Computed values

At the r2SCAN level, In$_3$Ca$_5$ (P$\bar{6}$2m) shows an enthalpy of formation of -0.5 eV atom⁻¹.

According to r2SCAN+rVV10, C$_{12}$H$_{19}$Ga (P$\bar{1}$) has a stiffness coefficient c$_{24}$ of 0.5 GPa, a stiffness coefficient c$_{25}$ of 0.3 GPa, a stiffness coefficient c$_{26}$ of 0.3 GPa, a stiffness coefficient c$_{34}$ of -0.1 GPa, a stiffness coefficient c$_{35}$ of -2.1 GPa and a stiffness coefficient c$_{36}$ of -0.9 GPa.

According to r2SCAN+rVV10, La$_6$As$_2$PTe$_3$ (C2/m) has a Te 5p projected DOS at the Fermi level (states/eV per Te atom) of 0.071.

According to r2SCAN, Li3AmO4 (I4/mmm) has an electron effective mass m$_n$* (density of states) of 27 m0, a N$_c$ at room temperature of 3.5e+21 per cm³, an energy of the next same-spin conduction band above the lowest conduction band of 0.00 eV, a m$_h$* of 8.7 m0, a m*$_{DOS}$,h of 14 m0 and an effective DOS N$_v$ (T = 300 K) of 1.3e+21 per cm³.

At the r2SCAN level, GaNi$_2$Ge$_3$ (C222$_1$) shows a bulk modulus B of 127 GPa.

At the r2SCAN level, Ti6CrFe5 (Immm) shows an enthalpy of formation of -0.2 eV atom⁻¹.

According to r2SCAN, scheelite-type WEuO$_4$ has a spontaneous magnetization of 0.96 T.

According to r2SCAN+rVV10, RbNaNpBr6 (P-31c) has an E_above_hull of 24 meV/atom, a cohesive energy E$_c$ of 3.52 eV atom⁻¹, a crystallographic density D$_x$ of 4.06 g/cc and a heat of formation with spin-orbit effects included of -1.761 eV atom⁻¹.